Simulation summary

[HSE06-D3(BJ)//r2SCAN+rVV10 with a CCSD(T) cluster correction] β-Si3N4(10-10) with 4.5 NH2 and 4.5 NH per nm², etch step (*N)Si(OH)3 + H2O(g) + H2O(g) → *NH + H2O(g) + Si(OH)4(g) (H2O breaking the last Si-N back bond, with a second H2O as the proton's relay; once the site has reacted with 2 H2O; the site also has a dative bond to *NH2), 1.32 nm² cell (remark: not checked against measurements): co-adsorption energy of both molecules before reaction (negative if bound) = -1.27 eV, reaction energy (from the separated reactants to the separated products) = -0.16 eV, reaction energy (from the separated reactants to the adsorbed products, before desorption) = -1.68 eV, desorption energy of both gaseous products = 1.52 eV
[rev-vdW-DF2] reaction Ru(EtCp)(dmpd)* → Ru(EtCp)* + dmpd* on Ru(0001) precovered with 7.5 CO per nm², 1.59 nm² cell, dmpd: 2,4-dimethylpentadienyl (remark: this method missed its lab check on clean surfaces' barriers; the barrier may be too high, as the path starts above the reactants' lowest state; any barrier to entering the layer is left out; DFT didn't follow the whole path): energy of the transition state relative to the gas-phase reactant = -0.18 eV
[PBEsol on HSE06 geometries] ordered Hf0.5Zr0.5O2 (Pc), Y dopant on a Hf site, polar orthorhombic phase, Hf and Zr in alternate (001) planes, charge +1, spin 1, about C1 symmetry, nucleus: Zr with 7 O at 2.06 to 2.24 Å, 4.21 Å from the atom with the most spin (remark: a lower, rearranged state exists; the defect's images may have set the spin's place): quadrupole coupling eQVzz/h of ⁹¹Zr = 31.9 MHz, net spin on the atom (in its Voronoi cell) = -0.014 electrons
[r2SCAN+rVV10] MoSe2 (2H polytype, P63/mmc) containing 6.7×10²⁰ F atoms per cm³ on 2.08% of its Se lattice sites, bulk layered crystal, periodic array of neutral dopants, at the undoped r2SCAN+rVV10 lattice, site symmetry m (remark: not checked against measurements; another form is close in energy, and other methods may prefer it): mean nearest-neighbor distance of F = 2.335 Å, shortest nearest-neighbor distance of F = 2.165 Å, longest nearest-neighbor distance of F = 2.676 Å, displacement of F from the lattice site = 0.47 Å, magnetic moment per dopant = 1 μB, mean nearest-neighbor distance of the replaced atom in the undoped host = 2.530 Å
[GGA-PBEsol] hydroxylated α-Al2O3(0001) surface with 15.3 bridging OH groups per nm², band of the Al-O stretch of OH bonded to two Al (one mode per cell) at the reacting site after the step O-HfCl3* + H2O → O-HfCl2(OH)* + HCl (earlier: HfCl4 binds at O-H and loses Cl as HCl), 1.4 nm² cell (remark: not checked against measurements; the product may have lower forms; less sure, as it couples to atoms that were held; rough, from few k-points): infrared intensity (per cell, summed over both in-plane directions) = 310 km/mol
[DD-PBE0 on HSE06 geometries] C (Fd-3m), Ni on C's site, charge -2, spin 1, about C3v symmetry, nucleus: C with 3 C at 1.48 Å and 1 Ni at 1.77 Å, 1.77 Å from the atom with the most spin: isotropic ¹³C hyperfine coupling a = -5.95 MHz, axial ¹³C hyperfine coupling b (A∥ = a + 2b) = 0.86 MHz, net spin on the atom (in its Voronoi cell) = 0.014 electrons
[HSE] low quartz (SiO2), pair made of K at an interstitial site and a C dopant on an O site, net spin 1 μB at charge 0 and 0 μB at charge -1: mass-weighted displacement ΔQ between the charge states (0/-1) = 1.59 amu^½ Å, largest displacement of an atom between the charge states (0/-1) = 0.10 Å
[HSE] interstitial Si near the interface of HfO2/SiO2 on Si(001), 0.4 Å into the amorphous SiO2 from interface 2, the first interface of SiO2 with HfO2, bonded to 3 O + 1 Si at charge +2, bonded to 3 O + 1 Si at charge 0 (remark: one site in one model; shallow levels aren't counted; includes a wider rearrangement of the stack): stable charge across the gap of Si = 2 e
[r2SCAN ΔSCF] monoclinic HfO2 (P21/c), Lu on Hf's site next to Nb on Hf's site, charge 0, atom: Lu with 7 O at 2.13 to 2.31 Å, part of the defect (remark: such values missed their lab check, which had only other elements): core-level Lu 4d binding-energy shift (relative to Lu on Hf's site at charge -1) = 0.33 eV, initial-state part of the Lu 4d shift (relative to Lu on Hf's site at charge -1) = 0.35 eV, final-state (screening) part of the Lu 4d shift (relative to Lu on Hf's site at charge -1) = -0.02 eV
[HSE06 ΔSCF] Al2O3 film on (0001)-oriented 4H-SiC, O atom (bonded to 3 Al at 1.80 to 1.87 Å; 2.6 Å from the defect's centre; 2.8 Å into the amorphous Al2O3 from the interface at the Si face (0001) of 4H-SiC) at interstitial H (charge -1; 2.8 Å into the amorphous Al2O3 from the interface at the Si face (0001) of 4H-SiC) in a stack (remark: atoms' shifts narrowly missed their lab check; one small model of the interface; includes a wider rearrangement of the stack; atoms move off their sites): core-level O 1s binding-energy shift (relative to the same atom without the defect) = -1.38 eV
[transition-state theory on r2SCAN+rVV10 with PBEsol's prefactor] isolated Ir adatom on Pd(111) (remark: this method missed its lab check on barriers; the slab's magnetism may be an artefact): rate per path of hopping in the easiest direction (25 °C) = 2.1e+10 s⁻¹, rate per path of hopping in the easiest direction (100 °C) = 5.3e+10 s⁻¹
[r2SCAN-D4/SMD//B3LYP-D4] cleavage of the Si–Si bond in the Si cluster model Si(SiH3)(OH)2-SiH3 by HF in water, 4 further explicit waters, etchant at 1 mol/L, an alternative to the lowest path found, associative path (remark: this method missed its lab check): Gibbs energy barrier at 25 °C (largest rise from the reactants or any minimum reached first) = 67.4 kJ/mol
[PW6B95-D3(BJ)//ωB97X-D3(BJ)] gas-phase protolysis Mo(N(CH3)2)4 + (CH3)2NNH2 → Mo(CH3N(CH3)NH)(N(CH3)2)3 + HN(CH3)2 (remark: the same calculation in ωB97M-V missed its lab check on transition metals' reaction enthalpies): reaction enthalpy at 298 K = -6.4 kJ/mol
[rev-vdW-DF2] antiparallel bilayer of GaSe-type InS on SnSe2 sliding from AbC AccA to AbC BaaB stacking, sites lettered from the bottom, anions in capitals, strained to a common lattice (remark: not checked against measurements; sensitive to the choice of valence shells): interlayer binding energy (in AbC AccA stacking) = 16.35 meV/Å², sliding barrier (out of AbC AccA stacking) = 18.57 meV per unit cell, sliding barrier per area (out of AbC AccA stacking) = 1.440 meV/Å², sliding barrier (out of AbC BaaB stacking) = 15.36 meV per unit cell, peak interlayer shear stress (out of AbC AccA stacking) = 300 MPa
[harmonic transition-state theory on RPBE//rev-vdW-DF2] W(CH3)6* + H* -> W(CH3)5* + CH4* on W (110) (remark: the path may rise further; a lower path, on which other bonds change too, may exist; only an estimate, as no saddle converged; further bonds break past the saddle): log10 of the forward rate constant in s⁻¹ (200 °C, per site at unit coverages) = 8.3, log10 of the forward rate constant in s⁻¹ (300 °C, per site at unit coverages) = 9.0, log10 of the forward rate constant in s⁻¹ (400 °C, per site at unit coverages) = 9.5, log10 of the backward rate constant in s⁻¹ (300 °C, per site at unit coverages) = -15.1
[RPBE//rev-vdW-DF2] N2H4* → NH2NH* + H* on Mo(110) precovered with 5.3 Cl/nm², 1.12 nm² cell (remark: the layer rearranges into a higher form than its reference, and a lower one may exist): activation barrier from the adsorbed reactant = 0.77 eV, reverse activation barrier from the separately adsorbed products = 1.60 eV, energy of the transition state less that on the clean surface, both relative to the gas = 0.49 eV
[rev-vdW-DF2] adsorbate-free Co(0001) surface, ordered monolayer of the sulfonic acid C6H6O3S (R-SO3H → RSO3* + ½ H2, R = phenyl), 3.17 molecules per nm², 1 per cell (remark: not checked against measurements; uncertain by about 0.2 μB): change in the ferromagnetic slab's spin moment on coating = 0.1 μB per molecule
[LAK on r2SCAN geometries] amorphous In-Ga-Zn oxide (In:Ga:Zn = 1:3:6), Zn atom (bonded to 3 O; to 4 O without the defect; 2.32 Å from the defect) at interstitial H (charge -1; as a hydroxyl; nearest metals Zn at 2.3 Å, Zn at 2.3 Å, Zn at 2.6 Å, Zn at 2.7 Å and In at 2.8 Å) (remark: such values missed their lab check; a learned potential made the glass; metals trap two of the electrons, and in HSE06 such forms are almost never as stable as charge +1): quadrupole coupling C_Q of ⁶⁷Zn = -14.4 MHz
[binary-encounter-Bethe (BEB) theory on G0W0 levels//ωB97X-D3(BJ)] gaseous Mo(NtBu)Cl, name: (tert-butylimido)chloromolybdenum (remark: not checked against measurements): total electron-impact ionization cross section at 10 eV = 0.358 Å², total electron-impact ionization cross section at 12 eV = 1.37 Å², total electron-impact ionization cross section at 15 eV = 4.15 Å², total electron-impact ionization cross section at 20 eV = 9.41 Å², total electron-impact ionization cross section at 30 eV = 16.5 Å², total electron-impact ionization cross section at 50 eV = 21.9 Å²
[BEEF-vdW on rev-vdW-DF2 geometries] bare Ni(111), ordered monolayer of the carboxylic acid C7HF5O2 (R-COOH → RCOO* + ½ H2, R = pentafluorophenyl) (remark: this kind of calculation missed its lab check): packing density with the lowest energy per molecule (out of 2.75, 3.21 and 3.85) = 3.85 molecules/nm²
[r2SCAN+rVV10 on rev-vdW-DF2 geometries] bare TiN(100), ordered monolayer of the alkyne C12H5F17 (R-C≡CH → RCC* + ½ H2, R = 1H,1H,2H,2H-perfluorodecyl), 3.74 molecules per nm², 2 per cell (remark: not checked against measurements): reaction energy per molecule (from the uncoated surface and the gas, negative if favourable) = -1.27 eV, work function of the uncoated surface = 2.78 eV
[LAK on r2SCAN geometries] amorphous gallium-zinc oxide (5:1 Ga:Zn), O atom (bonded to 2 Ga and 1 Zn at 1.81 to 1.90 Å), defect-free, quenched sample 6 (remark: such values missed their lab check; a learned potential made the glass): quadrupole coupling C_Q of ¹⁷O = 5.55 MHz
[HSE] argutite (GeO2), Tc dopant on a Ge site, charge +2, spin 1/2, about D2h symmetry, nucleus: O with 3 Ge at 1.88 to 1.93 Å, 3.33 Å from the atom with the most spin, mean of 4 alike: isotropic ¹⁷O hyperfine coupling a = -0.46 MHz, axial ¹⁷O hyperfine coupling b (A∥ = a + 2b) = -0.27 MHz, quadrupole coupling eQVzz/h of ¹⁷O = 7.85 MHz, field-gradient asymmetry η = 0.01, net spin on the atom (in its Voronoi cell) = 0.000 electrons
[r²SCAN] Ge at the Rh/β-Si3N4 coincidence phase boundary, (111) plane of Rh against (0001) plane of β-Si3N4, substituting on the most compressed Rh site, one solute atom per 1.56 nm², matched at 25:3 surface cells, rotated by 30°, Si3N4 strained by 2% and 2% (remark: not checked against measurements; an idealized interface, with no sites tried inside the Si3N4): segregation energy from a substitutional site in bulk Rh (negative if bound) = 0.29 eV